First-principles data

## SrAg2GaGe (Imm2)
r²SCAN results
nearest neighbours (Ag–Ge): 2.60 Å
nearest neighbours (Ga–Ge): 2.63 Å
nearest neighbours (Sr–Ag): 3.36 Å

## Ta$_{5}$Nb$_{4}$Pt (P4/mmm)
r²SCAN results
nearest neighbours (Ta–Nb): 2.82 Å
nearest neighbours (Ta–Pt): 2.82 Å

## LaAmCl$_{4}$ (C2/c)
r2SCAN+rVV10 results
nearest neighbours (Am–Cl): 2.95 Å
nearest neighbours (La–Cl): 2.95 Å

## Sc3Pd4In2 (P-3m1)
r²SCAN results
nearest neighbours (Sc–Pd): 2.74 Å
nearest neighbours (Pd–In): 2.78 Å

## La$_{2}$ScZn$_{3}$Ga$_{4}$ (P$\bar{4}$m2)
r²SCAN results
nearest neighbours (Zn–Ga): 2.48 Å
nearest neighbours (Sc–Ga): 2.71 Å
nearest neighbours (La–Zn): 3.30 Å

## Zr$_{6}$AuSb$_{2}$ (P$\bar{6}$2m)
r²SCAN results
nearest neighbours (Zr–Au): 2.74 Å
nearest neighbours (Zr–Sb): 2.97 Å

## Pt$_{4}$CuAl$_{3}$ (I4/mmm)
r²SCAN results
nearest neighbours (Pt–Al): 2.61 Å
nearest neighbours (Pt–Cu): 2.70 Å

## Rb$_{3}$Tl$_{4}$InI$_{8}$ (R$\bar{3}$m)
r2SCAN+rVV10 results
nearest neighbours (Tl–I): 3.49 Å
nearest neighbours (In–I): 3.53 Å
nearest neighbours (Rb–I): 3.59 Å